## Ba3FeS5 (Pnma)
r2SCAN+rVV10 results
net spin moment: 0.44 μ_B/atom

## AgGa<sub>11</sub>Sn (C2/m)
r²SCAN results
Ag–Ga nearest-neighbor distance: 2.59 Å
Ga–Ga nearest-neighbor distance: 2.59 Å
Ga–Sn nearest-neighbor distance: 2.91 Å

## MgGa (I4<sub>1</sub>/a)
r²SCAN results
450 nm reflectance: 76 %
550 nm reflectance: 75 %
633 nm reflectance: 72 %
650 nm reflectance: 72 %

## CsRb<sub>3</sub>Cl<sub>4</sub> (Pm-3m)
r2SCAN+rVV10 results
Bader partial charge averaged over Cs sites: 0.84 e
Bader partial charge averaged over Rb sites: 0.86 e
Bader partial charge averaged over Cl sites: -0.85 e

## InTaOI<sub>4</sub> (C2)
r2SCAN+rVV10 results
calculated band-gap energy: 0.32 eV

## Ba2ZnS2F2 (P-4m2)
r²SCAN results
energy above hull (E<sub>hull</sub>): 52 meV/atom
atomisation energy per atom: 4.61 eV/atom
ρ: 4.84 g/cc

## Bi<sub>2</sub>SnTe<sub>4</sub> (Cmcm)
r2SCAN+rVV10 results
EFG tensor eigenvalue V<sub>zz</sub> for Bi: 3.28 ×10²¹ V/m²
electric field gradient asymmetry η at the bismuth nucleus: 0.68
absolute value of eQV_zz/h at the bismuth nucleus: 33.4 MHz
highest ν<sub>NQR</sub>(Bi): 5.36 MHz
EFG tensor eigenvalue V<sub>zz</sub> for Sn: 21.4 ×10²¹ V/m²
electric field gradient asymmetry η at the tin nucleus: 0.19

## Ba<sub>3</sub>Zn<sub>8</sub> (Immm)
r²SCAN results
400–700 nm absorption cross section per volume of a sphere in water in the small-particle limit: 32 μm²/μm³
700–1350 nm absorption cross section per volume of a sphere in water in the small-particle limit: 4.5 μm²/μm³